Simulation summary

TiNb₃Ga₂C₂ [P3m1, no. 156]
functional: r²SCAN
reflectivity at 450 nm: 50 %
reflectivity at 550 nm: 47 %
reflectivity at 633 nm: 48 %
reflectivity at 650 nm: 49 %

Fe₁₀O₁₁F₉ [Pm, no. 6]
functional: r²SCAN+U
effective hole mass mh parallel to [101]: 1.1 m_0
effective mass of holes in the b direction: 14 m_0
effective hole mass mh parallel to [101̄]: 16 m_0